Computed values

Experimentally, InN (P63mc) has a hole mobility of 30 cm²/(V s) (wurtzite, 300 K). According to PBEsol on HSE06 bands + SOC, wurtzite InN has a hole mobility within the (001) plane at 300 K of 56.92 cm²/(V s), a hole drift mobility μp (∥ c, T = 300 K) of 42.40 cm²/(V s), a ⟨μh⟩ in the strained plane (300 K) of 56.92 cm²/(V s) and a hole mobility μ⊥ at 300 K (perpendicular to the strain plane) of 42.40 cm²/(V s).

At the PBEsol on HSE06 bands + SOC level, trigonal ordered In0.5Al0.5P (P3m1, no. 156) shows a hole mobility within the (001) plane at 300 K of 182.2 cm²/(V s), a hole drift mobility μp (∥ c, T = 300 K) of 76.92 cm²/(V s), a ⟨μh⟩ in the strained plane (300 K) of 182.2 cm²/(V s) and a hole mobility μ⊥ at 300 K (perpendicular to the strain plane) of 76.92 cm²/(V s).